{"compound": "4H-SiC", "space_group": "P63mc", "system": "Al on Si's site next to Ge on Si's site, 4H polytype, charge 0, spin 1/2, on the hexagonal site of Si and the hexagonal site of Si, about C1 symmetry, nucleus: C with 4 Si at 1.89 to 1.90 Å, 3.0 Å from the atom with the most spin", "method": "DD-PBE0 on HSE06 geometries", "remark": "probably depends on the cell's size", "isotropic ¹³C hyperfine coupling constant [MHz]": 5.30, "anisotropic ¹³C HFC A_aniso (A∥ = A_iso + 2A_aniso) [MHz]": 8.21, "Voronoi spin population of the atom [electrons]": 0.073}
{"compound": "diamond (carbon)", "system": "substitutional indium atom (In_C), charge 0, spin 1/2, about C3v symmetry, nucleus: C with 4 C at 1.49 to 1.56 Å, 1.49 Å from the atom with the most spin, mean of 3 alike", "method": "PBEsol on HSE06 geometries", "isotropic ¹³C hyperfine coupling constant [MHz]": -10.9, "anisotropic ¹³C HFC A_aniso (A∥ = A_iso + 2A_aniso) [MHz]": 2.38, "Voronoi spin population of the atom [electrons]": 0.013}